{"compound": "a 3-atom Sb cluster on Ru(0001), with a full layer of H in fcc hollows", "system": "lowest form found, unreacted with the surface", "method": "RPBE", "remark": "the same calculation in r2SCAN+rVV10 missed its lab check", "binding energy per atom against free atoms (positive if bound) [eV]": 2.53}
{"compound": "4-atom Mn cluster on TiN(111) capped by 1 ML F occupying the N sites of the following layer", "system": "most stable configuration found, no reaction with the surface", "method": "RPBE", "remark": "the same calculation in r2SCAN+rVV10 missed its lab check; rests on an intact structure that is metastable against reacting with the surface; a cluster changed between flat and heaped in this method; an idealized termination", "binding energy per atom against free atoms (positive if bound) [eV]": 1.06, "energy to split into adsorbed clusters of 2 and 2 atoms [eV]": 2.31}
{"compound": "supported cluster of 4 niobium atoms on bare β-Si3N4(0001)", "system": "most stable configuration found, no reaction with the surface", "method": "rev-vdW-DF2", "remark": "the same calculation in r2SCAN+rVV10 missed its lab check; an atom lies within the surface; the program warned about an electronic state; a cluster fell apart in this method; the surface is metastable, as it has a lower form", "binding energy per atom against free atoms (positive if bound) [eV]": 7.22}
{"compound": "6-atom niobium nucleus on the clean MgO(100) surface", "system": "most stable configuration found, no reaction with the surface", "method": "DFT (PBEsol)", "remark": "the same calculation in r2SCAN+rVV10 missed its lab check; the program warned about an electronic state", "binding energy per atom against free atoms (positive if bound) [eV]": 5.33}
{"compound": "Cu 6-mer on clean Ge(100) reconstructed p(2×2) with buckled dimers", "system": "most stable configuration found, no reaction with the surface", "method": "HSE06+D3(BJ)//r2SCAN+rVV10", "remark": "the same calculation in r2SCAN+rVV10 missed its lab check; an atom lies within the surface; rests on an intact structure that is metastable against reacting with the surface", "binding energy per atom against free atoms (positive if bound) [eV]": 2.95}
{"compound": "supported Nb_4 cluster on bare α-Al2O3(0001)", "system": "most stable configuration found, no reaction with the surface", "method": "DFT (PBEsol)", "remark": "the same calculation in r2SCAN+rVV10 missed its lab check; the program warned about an electronic state; the flat form isn't level", "binding energy per atom against free atoms (positive if bound) [eV]": 5.46}
{"compound": "Nb5 adsorbed on clean wurtzite ZnO(10-10)", "system": "most stable configuration found, no reaction with the surface", "method": "DFT (PBEsol)", "remark": "the same calculation in r2SCAN+rVV10 missed its lab check; a larger cell may hold a lower, longer shape; rests on an intact structure that is metastable against reacting with the surface; the program warned about an electronic state", "binding energy per atom against free atoms (positive if bound) [eV]": 5.78}
{"compound": "a 6-atom Sn cluster on 4H-SiC(0001), with one H on each top Si atom", "system": "lowest form found, unreacted with the surface", "method": "DFT (PBEsol)", "remark": "the same calculation in r2SCAN+rVV10 missed its lab check; the program warned about an electronic state", "binding energy per atom against free atoms (positive if bound) [eV]": 2.93}
{"compound": "6-atom cluster of niobium on an α-cristobalite SiO2(101) slab terminated with 4.9 single silanols nm⁻²", "system": "most stable configuration found, no reaction with the surface", "method": "DFT (PBEsol)", "remark": "the same calculation in r2SCAN+rVV10 missed its lab check; rests on an intact structure that is metastable against reacting with the surface; the program warned about an electronic state", "binding energy per atom against free atoms (positive if bound) [eV]": 5.06}
{"compound": "4-atom tin nucleus on the clean GaAs(110) surface", "system": "most stable configuration found, no reaction with the surface", "method": "DFT (PBEsol)", "remark": "the same calculation in r2SCAN+rVV10 missed its lab check; the program warned about an electronic state; the flat form isn't level", "binding energy per atom against free atoms (positive if bound) [eV]": 3.22}
{"compound": "6-atom Sn nucleus on an Ir(111) substrate", "system": "most stable configuration found, no reaction with the surface", "method": "DFT (PBEsol)", "remark": "the same calculation in r2SCAN+rVV10 missed its lab check; a larger cell may hold a lower, longer shape; the program warned about an electronic state", "binding energy per atom against free atoms (positive if bound) [eV]": 5.01}
{"compound": "3-atom Pt nucleus on a Rh(111) substrate", "system": "most stable configuration found, no reaction with the surface", "method": "DFT (PBEsol)", "remark": "the same calculation in r2SCAN+rVV10 missed its lab check; the program warned about an electronic state", "binding energy per atom against free atoms (positive if bound) [eV]": 5.69}